Simulation summary

Compound, Symmetry, Case, Theory, Result
arsenopyrite-type FeAsSe, -, "(001)-oriented surface, spin-restricted", r2SCAN+rVV10, surface energy 1.28 J/m²
SrTa4O11, P6322, -, r²SCAN, magnetic moment 0.00 μB per atom
pyrochlore lutetium stannate, -, "temperature: 300, grain: 20", r²SCAN, lattice thermal conductivity along c at 300 K by the Boltzmann equation in r2SCAN 2.30 W/(m K)
Y3InN2, P63/mmc, spin-orbit: if heavy, linear response in r2SCAN, electron-phonon coupling λ 0.55
pyrite-type MgTe2, Pa-3, -, r²SCAN, formation energy -0.71 eV per atom
B2 CuBe, -, -, r²SCAN, density 6.31 g/cm³; energy above competing phases -2 meV/atom; cohesive energy 3.96 eV/atom; states at Fermi level 0.23 per eV per atom
KBaInMoO6, F-43m, -, HSE06, computed band gap 3.64 eV
Be13SnTe14, P3m1, (0001) surface, r2SCAN+rVV10, surface energy 0.28 J/m²